First-principles data

| crystal | case | method | remark | base-10 logarithm of the unimolecular rate constant from the adsorbed state in s⁻¹ at 250 °C |
|---|---|---|---|---|
| amorphous SiO2 with 4.1 OH per nm² | reaction O-[C3H9Si]* + Ru(EtCp)2 → O-Ru(EtCp)* + [C3H9Si]EtCp (Ru(EtCp)2 = bis(ethylcyclopentadienyl)ruthenium) at a full inhibitor layer of hexamethyldisilazane (bound by SiMe3(NHSiMe3) + H* → SiC3H9* + SiC3H11N; 2.8 per nm²), less one molecule per cell,, 1.45 nm² cell, gas at 10 Pa | transition-state theory on HSE06-D3(BJ)//r²SCAN+rVV10 | not checked against measurements; a higher saddle may lie on the way; from a constrained structure, not a true saddle; one patch of a glass that a learned potential made; the slab has a lower form; with estimated vibrations | -28.7 |